First-principles data

When zinc pyrovanadate (#2) is calculated with r2SCAN meta-GGA, the ΔHf is -2.23 eV per atom.
We ran r2SCAN meta-GGA on A15 Nb3Ge (Pm-3n) and found that its ΔHf is -0.34 eV per atom.
We ran r2SCAN meta-GGA on Ag₁₆Cu₈PdP₇Se₃₂ (#1) and found that its ΔHf is -0.15 eV per atom.
When La₃IrSn (#62) is calculated with r2SCAN meta-GGA, the ΔHf is -0.86 eV per atom.
We ran r2SCAN meta-GGA on SrGeTeO₆ (#149) and found that its ΔHf is -1.99 eV per atom.
When Ni₃Cu (#139) is calculated with r2SCAN meta-GGA, the ΔHf is 0.04 eV per atom.
When PdZnIn (Cmcm) is calculated with r2SCAN meta-GGA, the ΔHf is -0.45 eV per atom.
When Fe₂Co₃Al (#65) is calculated with r2SCAN meta-GGA, the ΔHf is -0.33 eV per atom.
We ran r²SCAN+U on lithium nickel vanadate (#91) and found that its ΔHf is -2.13 eV per atom.
We ran r²SCAN+U on SrCu23O24 (P-1) and found that its ΔHf is -0.88 eV per atom.
When ScPtP (#187) is calculated with r2SCAN meta-GGA, the ΔHf is -1.34 eV per atom.
We ran r2SCAN meta-GGA on Cs₃SrEu₄Mo₈O₃₂ (#22) and found that its ΔHf is -2.56 eV per atom.
When SrCe₂Cu₄Ge₄ (#71) is calculated with r²SCAN+rVV10, the ΔHf is -0.57 eV per atom.
We ran r2SCAN meta-GGA on alpha′-Ag₃In and found that its ΔHf is -0.04 eV per atom.
We ran r²SCAN+rVV10 on Mn₂Ga₂Se₅ (#164) and found that its ΔHf is -0.79 eV per atom.
When YTiSbO₆ (#149) is calculated with r²SCAN+rVV10, the ΔHf is -2.90 eV per atom.
When YZr₂N₂ (#71) is calculated with r2SCAN meta-GGA, the ΔHf is -1.57 eV per atom.
When Na2CdSnS4 (Pmn21) is calculated with HSE06 hybrid DFT, the ΔHf is -0.89 eV per atom.
We ran r2SCAN meta-GGA on BaCu₃O₄ (#65) and found that its ΔHf is -1.31 eV per atom.
We ran r2SCAN meta-GGA on Al₂SiTe (#12) and found that its ΔHf is -0.20 eV per atom.
When Lu₂Mn₃Si₅ (#128) is calculated with r2SCAN meta-GGA, the ΔHf is -0.56 eV per atom.
We ran r²SCAN+rVV10 on MgHgF₄ (#36) and found that its ΔHf is -2.73 eV per atom.
We ran r2SCAN meta-GGA on ZrVAl (#139) and found that its ΔHf is -0.28 eV per atom.
In the lab, Nb5Si3 (I4/mcm) shows a formation enthalpy of -451.9 kJ/mol (tetragonal, 298 K). We ran r2SCAN meta-GGA on Nb5Si3 (I4/mcm) and found that its ΔHf is -0.74 eV per atom.